Computed values

Q: What does PBE+D4 give for RbNaF2 (R-3m)?
A: The cell volume per atom is 17.9 A^3/atom.

Task: estimate the PET-OMat-S (machine-learned potential) result for In4SbP3 (P-43m) (ε_biax = +2.4% in the (001) plane).
Answer: cell volume per atom 29.5 A^3/atom

Task: estimate the PBE+U result for MnReO3F2 (Cmcm).
Answer: largest local magnetic moment (spin contribution) 4.630 Bohr magnetons

Task: estimate the hybrid DFT (HSE06) result for CuC5N3H4S (P2_1).
Answer: theoretical E_gap 2.53 eV

Task: estimate the DFT (PBEsol) result for cubic lanthanum aluminum oxide (Pm-3m).
Answer: theoretical E_gap 3.39 eV
Experiment gives LaAlO3 (amorphous) a band gap of 5.6 eV.

Q: What does PET-OMAD-S (machine-learned potential) give for ZrSiC2 (P3m1) (remark: without LO-TO splitting)?
A: The maximum zone-center phonon frequency (no LO-TO splitting) is 832 cm⁻¹.

Q: What does DFT (PBEsol) give for Na2GaAlO4 (Pc)?
A: The ΔHf is -2.28 eV atom⁻¹.

Task: estimate the EAM (force field) result for FeCoAgPb (F-43m) (at 6 GPa).
Answer: cell volume per atom 16.3 A^3/atom

Q: What does DFT (PBE) give for Pd2NiP (I-4)?
A: The net spin moment is 0.00 μ_B/atom.

Q: What does DFT (r2SCAN) give for TaNbO5 (P2/m) (ε_biax = -0.5% in the (100) plane)?
A: The longest O bond length in the first coordination shell is 2.102 angstrom and the lattice strain perpendicular to the (100) planes is 0.360 %.

Task: estimate the PW91 result for Ti3Mo3C4Si2 (P3m1) (-0.8% biaxial strain in the (0001) plane).
Answer: theoretical E_gap 0.00 eV

Q: What does GFN1-xTB (tight binding) give for SiGe (P3m1) (-1% [0001] uniaxial strain)?
A: The E(ε) − E(0) is 0.906 meV per atom and the uniaxial tensile stress (negative in compression) is -1.256 GPa.

Task: estimate the DFT (PBEsol) result for TaSi3C2Ge2 (Cm).
Answer: theoretical density 6.459 g/cm³, nearest-neighbor distance averaged over all atoms 2.059 angstrom, cell parameter a 9.901 angstrom, unit-cell parameter b 3.001 angstrom, c-axis length 7.693 angstrom and β (conventional cell) 102.2 deg

Task: estimate the DFT (PBEsol) result for Na2La2Hf3O10 (I4/mmm) (at 2 GPa).
Answer: cell volume per atom 13.9 A^3/atom

Task: estimate the PET-MAD-S 1.6+D3(BJ) (machine-learned potential) result for LiBiF4 (R-3m).
Answer: bulk modulus K 52 GPa

Task: estimate the DFT (PBE) result for Bi2SbSe3 (P-3m1) (in the unit cell of Bi2SbTe3) (remark: doubtful).
Answer: density of states at the Fermi level 0.577 states/eV per atom